Simulation summary

* Ni3RhAl8 (Pm-3m): GGA-PBEsol formation energy per atom -0.49 eV per atom
* IrCo2Ga (F-43m): GGA-PBEsol density of electronic states g(E) within roughly 0.4 eV on either side of the Fermi level 1.082 states/eV per atom, DOS spin polarization near E_F -65.28 %, highest spin moment of any atom 1.754 μB
* CdSbP (C2): HISS computed band-gap energy 1.03 eV
* GaAlSe3, neutral Al-on-Ga antisite in a sheet, 30-atom cell, from the pure elements: HSE E_form -0.71 eV
* Sr3BeN2O (P4/mmm), (110) face, 5.3 Å thin film: r2SCAN+rVV10 E_vac − E_CBM 1.69 eV
* BiInSb2Te6 (Pm), sheet, 1 layer: rev-vdW-DF2 (remark: doubtful: the gap is so narrow that the bands may be inverted) effective mass of electrons 0.23 m₀
* HT-TiPtGe (Pnma), (010) face, 5.8 Å thin film: r²SCAN mean NN distance 2.507 Å, slab thickness d between the centres of the outermost atoms 4.451 Å, closest atom–atom distance 2.385 Å
* SrPd2In (R-3m): GGA-PBEsol (remark: without LO-TO splitting) highest Γ-point phonon frequency 191 cm⁻¹
* ScPd2Cu (I4/mmm): HSE computed band-gap energy 0.00 eV
* alpha-Mg2C3, lead atom occupying a magnesium lattice site, 1/16 substitution: GGA-PBEsol computed maximum gap around the Fermi energy 1.346 eV, computed electronic gap between occupied and empty levels 1.346 eV
* TaNi5 (Cmmm), (100) face, 9.0 Å thin film: GGA-PBEsol workfunction 4.70 eV
* Ti10PdPt (C2/m): GGA-PBEsol density of electronic states g(E) within roughly 0.4 eV on either side of the Fermi level 1.393 states/eV per atom, arithmetic mean of the Voigt and Reuss shear moduli 37.18 GPa, E_VRH 102.4 GPa, ω_max(Γ) of the simulation cell 277.9 cm⁻¹, VRH Poisson's ratio 0.377, aggregate compressional wave velocity V_P 5.266 km s⁻¹
* Mn4GaAl5 (C2/m), (100) surface, 17.7 Å film: r2SCAN+rVV10 workfunction 4.62 eV
* Hf4InN3 (P63/mmc), C substituting for N (site 2 of 2), 1 in 18: r2SCAN+D3(BJ)-ATM energy of substitution 1.02 eV
* Mg2HgZn3Te6 (P3m1), neutral vacancy on the tellurium sublattice (site 3 of 6), vs. pure elements, 36 atoms/cell: vdW-DF-cx (remark: doubtful: it includes the strain energy of another functional's geometry) E_form 2.20 eV
* Zn5SSe2Te2 (Cm): optB88-vdW effective mass of electrons 0.10 m₀